First-principles data

As₂B₄P₃Sb (space group R3m, No. 160) (at p = 6 GPa) was studied in DFT-HSE06, where its electronic DOS in a window of about ±0.2 eV centered on the Fermi energy equals 0.085 states/eV per atom.

Within DFT-HSE06, Ag3BiSe4 (space group I-42m) is found to have an electronic DOS in a window of about ±0.2 eV centered on the Fermi energy of 0.055 states/eV per atom.